Computed values

[r²SCAN] orthorhombic Pd5Ag3 in Cmmm, #65, +0.8% strain applied along the [010] axis: volume per atom = 15.7 A^3/atom
[optB88-vdW] orthorhombic Ge3S2Se in Immm, #71: E_f = -0.37 eV per atom
[MACE-MPA-0 (machine-learned potential)] cubic WMoCoAl in F-43m, #216: volume per atom = 13.9 A^3/atom
[GGA-PBEsol] orthorhombic ScGe2TaO6 in Amm2, #38: static refractive index n(0) averaged over directions = 2.324